DFT results

With r2SCAN+U+rVV10, we obtain for MnCaCs2I6 (space group P-3m1) an EFG V_zz (I) of 14.9 ×10²¹ V/m², an electric field gradient asymmetry η at the iodine nucleus of 0.71, a magnitude of e²qQ/h at the I site of 247 MHz and a highest pure quadrupole resonance frequency of iodine of 68.5 MHz.